First-principles data

Q: What does DFT-HSE06 give for Zr2Ni2AlBi (I-42d, No. 122)?
A: The calculated band gap is 0.67 eV.

Task: estimate the DFT-r2SCAN result for Pt5AlP (P4/mmm).
Answer: calculated band gap 0.00 eV

Task: estimate the DFT-r2SCAN result for Rb2PtF8 (C2/m).
Answer: calculated band gap 0.26 eV

Q: What does DFT-r2SCAN give for Ti2CoZn2 (I4/mmm, No. 139)?
A: The calculated band gap is 0.00 eV.

Task: estimate the GW (G0W0 from r2SCAN) result for YCo3O6 (C2/m, No. 12).
Answer: calculated band gap 2.69 eV

Q: What does DFT-HSE06 give for C15H18BrNO3 (P21, No. 4)?
A: The calculated band gap is 3.83 eV.

Task: estimate the DFT-HSE06 result for C10H14O2 (P21/c, No. 14).
Answer: calculated band gap 4.40 eV

Task: estimate the r2SCAN+U+rVV10 result for MnBr2Cl2 (C2/c).
Answer: calculated band gap 0.30 eV

Task: estimate the DFT-r2SCAN result for CaLa2TiO6 (R-3, No. 148).
Answer: calculated band gap 3.71 eV

Q: What does DFT-HSE06 give for KIn2Sn2Br7 (Imm2, No. 44)?
A: The calculated band gap is 2.02 eV.

Q: What does DFT-HSE06 give for CsPm(SO4)2 (P-3, No. 147) (remark: 4f levels left out)?
A: The calculated band gap is 7.29 eV.

Task: estimate the r2SCAN+rVV10 result for NaTlRuBr6 (C2, No. 5).
Answer: calculated band gap 0.37 eV

Q: What does r2SCAN+rVV10 give for Th4GeTe4 (C2/m)?
A: The calculated band gap is 0.00 eV.

Task: estimate the DFT-HSE06 result for Cu2NiV3(PO4)6 (P1, No. 1).
Answer: calculated band gap 2.26 eV

Task: estimate the DFT-HSE06 result for Bi2TeI (R-3m, No. 166).
Answer: calculated band gap 0.25 eV

Q: What does r2SCAN+rVV10 give for TlAgMgCl6 (P-31c, No. 163)?
A: The calculated band gap is 1.43 eV.

Task: estimate the r2SCAN+rVV10 result for TlICl (I4/mmm, No. 139).
Answer: calculated band gap 1.77 eV

Q: What does DFT-r2SCAN give for Gd3CoAl3Si2 (P-62m, No. 189)?
A: The calculated band gap is 0.00 eV.

Q: What does DFT-r2SCAN give for KTl2Rh3F12 (R-3m, No. 166)?
A: The calculated band gap is 1.47 eV.

Task: estimate the DFT-r2SCAN result for Ta4NbGe3 (I4/mcm, No. 140).
Answer: calculated band gap 0.00 eV

Q: What does DFT-HSE06 give for Na2TcF7 (C2/c, No. 15)?
A: The calculated band gap is 3.89 eV.

Q: What does r2SCAN+rVV10 give for BaSrBe2Cl8 (R-3)?
A: The calculated band gap is 6.09 eV.

Task: estimate the DFT-r2SCAN result for Ra2Yb(BO3)2 (C2/m, No. 12).
Answer: calculated band gap 0.00 eV

Q: What does DFT-HSE06 give for Ba4Mn3CmO12 (C2/m, No. 12)?
A: The calculated band gap is 1.60 eV.

Task: estimate the DFT-HSE06 result for Y2Ru3Pt (R-3m, No. 166).
Answer: calculated band gap 0.00 eV

Q: What does DFT-HSE06 give for NpSe2Br2 (C2/m, No. 12)?
A: The calculated band gap is 1.53 eV.

Task: estimate the DFT-HSE06 result for KLuPo2 (P63/mmc, No. 194).
Answer: calculated band gap 1.75 eV

Task: estimate the DFT-HSE06 result for CuSO4 (cupric sulfate) (P21/m, No. 11).
Answer: calculated band gap 3.94 eV

Task: estimate the DFT-HSE06 result for CsGaCrF6 (Imma, No. 74).
Answer: calculated band gap 2.75 eV

Q: What does DFT-r2SCAN give for MnIrZn2 (Fm-3m, No. 225)?
A: The calculated band gap is 0.00 eV.

Task: estimate the DFT-HSE06 result for Rb2YTe3O12 (R-3m).
Answer: calculated band gap 0.00 eV

Q: What does DFT-HSE06 give for C13H11N3O2 (Cc)?
A: The calculated band gap is 2.19 eV.